Simulation summary

Compound  Theory  Remark  Result
Σ3 (110) twist grain boundary in rock-salt ZrN  r2SCAN  -  largest cavity radius, center to nearest nucleus 2.54 Å
Σ = 17 symmetrical [1-10] tilt boundary on the (223) plane in f.c.c. silver  r2SCAN  a lower structure may exist  largest cavity radius, center to nearest nucleus 2.24 Å
Σ9(111)/(-1-15)[1-10] asymmetric tilt grain boundary of fcc aluminum  r2SCAN  -  largest cavity radius, center to nearest nucleus 2.13 Å
asymmetric 52.2° grain boundary (5 -11 3)/(-5 -9 7) (Σ31) in CsCl-type IrAl  r2SCAN  may depend on the cell's size  radius of the largest sphere containing no nuclei 2.20 Å
CsCl-type ScAl 1/2[1 -1 1](1 1 0) antiphase boundary  r2SCAN  -  radius of the largest sphere containing no nuclei 1.94 Å
Σ73 (11 -3 4)[11-2] symmetric tilt grain boundary in bcc W  r2SCAN  -  largest cavity radius, center to nearest nucleus 2.25 Å
Σ31 (7-32)[11-2] symmetric tilt grain boundary in bcc Nb  r2SCAN  -  largest cavity radius, center to nearest nucleus 2.16 Å
the asymmetric 29° grain boundary (3 -1 0)/(-1 1 0) in δ-Ni2Si  r2SCAN  may depend on the cell's size  radius of the largest sphere containing no nuclei 1.98 Å
Σ31 (7-32)[11-2] symmetric tilt grain boundary in CsCl-type NiAl  r2SCAN  a lower structure may exist  largest cavity radius, center to nearest nucleus 2.05 Å
Σ73 (830)[001] symmetric tilt grain boundary in fcc Ir  r2SCAN  -  largest cavity radius, center to nearest nucleus 2.23 Å
asymmetric 48.2° grain boundary (5 -7 1)/(-1 -1 1) (Σ15) in L12 Al3Li  r2SCAN  -  radius of the largest sphere containing no nuclei 2.22 Å
Σ29 (520)[001] symmetric tilt grain boundary in bcc Ta  r2SCAN  -  largest cavity radius, center to nearest nucleus 2.30 Å
(31-41) TB in WC-type TaN  r2SCAN  -  largest cavity radius, center to nearest nucleus 2.15 Å
(31-41) twin boundary in hcp rhenium  r2SCAN  -  largest cavity radius, center to nearest nucleus 2.06 Å
the superlattice extrinsic stacking fault on (1 1 1) with displacement vector 1/3[-1 -1 2] on each of two planes in L12 Al3Lu  r2SCAN  -  radius of the largest sphere containing no nuclei 2.08 Å
symmetric Σ33 [1-10] (441) tilt GB of fcc-Au  r2SCAN  -  largest cavity radius, center to nearest nucleus 2.25 Å
the (411) twin boundary in C11b WSi2  r2SCAN  -  largest cavity radius, center to nearest nucleus 2.18 Å
the asymmetric 104° grain boundary (2 -3 5)/(-1 0 -1) in MnP-type NiSi  r2SCAN  may depend on the cell's size  radius of the largest sphere containing no nuclei 2.14 Å
Σ = 3 asymmetrical [1-10] tilt boundary (441)/(225) in b.c.c. molybdenum  r2SCAN  -  largest cavity radius, center to nearest nucleus 2.13 Å
Pt-rich antiphase boundary on (1 1 1) with displacement vector 1/2[1 0 0] in fluorite PtAl2  r2SCAN  -  radius of the largest sphere containing no nuclei 2.56 Å
(31-41) twin boundary in hcp ruthenium  r2SCAN  -  largest cavity radius, center to nearest nucleus 2.01 Å
Σ3 (441)/(225)[1-10] asymmetric tilt GB in B1-MgO  r2SCAN  -  largest cavity radius, center to nearest nucleus 1.98 Å
Σ43 (335)[1-10] symmetric tilt grain boundary in fluorite CoSi2  r2SCAN  may include another fault beside the boundary; a lower structure may exist; may depend on the cell's size  largest cavity radius, center to nearest nucleus 2.29 Å
Σ61 (650)[001] symmetric tilt grain boundary in diamond-cubic Si  r2SCAN  may depend on the cell's size  largest cavity radius, center to nearest nucleus 2.55 Å